First-principles data

Calculations on the Σ11 (77-1)/(-5-57)[1-10] asymmetric tilt grain boundary in diamond-cubic Si with r2SCAN (remark: from thin grains and few k-points, so it can be tenths of an eV off; a lower structure may exist; may depend on the cell's size) yield a highest occupied level relative to the bulk valence band maximum of -0.11 eV and a lowest empty level relative to the bulk CBM of -0.04 eV.